DFT results

crystal	symmetry	theory	highest electromechanical coupling k² in the thickness-shear mode [%]	largest effective e31 of a substrate-clamped film [C/m2]	maximum harvesting FOM (e31,f)²/(ε_0ε_r) [GPa]
Al3AsSe3	Cm	r²SCAN+rVV10 and r²SCAN	0.9	0.14	0.28
Hf3SiO8	P-43m	DFT (r2SCAN)	14.8	2.11	25.4
ZrTiS6	Pm	r²SCAN+rVV10 and r²SCAN	0.2	0.04	0.03
MgCr2SnSe6	R3	r²SCAN and HSE06	0.8	0.27	0.5
Ca₂BiNbO₆	Cmc2₁, orthorhombic	DFT (r2SCAN)	3.4	0.48	1.8
MnScInF₆	P312, trigonal	r²SCAN+U and HSE06	1.9	0.28	0.67
AgGaSnSe₄	I4̄, tetragonal	r²SCAN+rVV10 and r²SCAN	1.3	0.17	0.33
SrTaAsO₆	P312, trigonal	DFT (r2SCAN)	1.0	0.41	1.3
BaNbVO₆	P3, trigonal	DFT (r2SCAN)	2.6	0.69	2.0
CuZn₂GaTe₄	I4̄2m, tetragonal	r²SCAN+rVV10 and r²SCAN	0.1	0.07	0
Be₂SnSiAs₄	I4̄, tetragonal	DFT (r2SCAN)	0.2	0.11	0.1
Ca4Bi6O13	Amm2	DFT (r2SCAN)	4.6	0.80	5.2
Mg₃MoN₄	Pmn2₁, orthorhombic	DFT (r2SCAN)	12.9	1.31	15.9
Cu₂ZnGeSe₂S₂	Pmn2₁, orthorhombic	DFT (r2SCAN)	0.1	0.11	0.13
BaCu₂(TeO₃)₂Cl₂	P2₁, monoclinic	r²SCAN and HSE06	0.7	0.13	0.22
MnV(P2O7)2	P1	r²SCAN+U and HSE06	1.4	0.45	1.4
Ba₃Sr₃As₄P₂	P6̄2m, hexagonal	r²SCAN+rVV10 and r²SCAN	0.2	0.08	0.07
BaYSi4N7	P63mc	DFT (r2SCAN)	0.2	0.26	0.62
BiCd₂O₂(AsO₄)	Cmc2₁, orthorhombic	DFT (r2SCAN)	4.5	0.80	4.1
Ga₄Sb₃As	P4̄3m, cubic	r²SCAN+rVV10 and r²SCAN	1.0	0.26	0.5
lithium dihydrogen phosphate	Pna2₁, orthorhombic	DFT (r2SCAN)	3.3	0.09	0.19
Mg₄MnTe₅	I4̄, tetragonal	r²SCAN+rVV10 and HSE06	1.4	0.14	0.3
Na₄SnO₃	Cc, monoclinic	DFT (r2SCAN)	4.2	0.29	1.1
W₇MoSe₁₆	P6̄m2, hexagonal	r²SCAN+rVV10 and r²SCAN	0.0	0.03	0
Cu2MgGeSe4	I-42m	DFT (r2SCAN)	0.1	0.07	0
Ag₂MgGeS₄	I4̄, tetragonal	DFT (r2SCAN)	8.9	0.43	2.5
Mg7Al22O40	Cm	DFT (r2SCAN)	0.1	0.10	0.14
GaAl(PO₄)₂	C2, monoclinic	DFT (r2SCAN)	4.6	0.31	2.4
AlSbO4	I41md	DFT (r2SCAN)	0.0	0.05	0.04
Na₃BiO₃	I4̄3m, cubic	DFT (r2SCAN)	0.0	0.02	0.01
ZnMnCr₄S₈	F4̄3m, cubic	r²SCAN and HSE06	0.1	0.07	0.06
Cu₂GaAlS₄	I4̄, tetragonal	DFT (r2SCAN)	0.3	0.12	0.2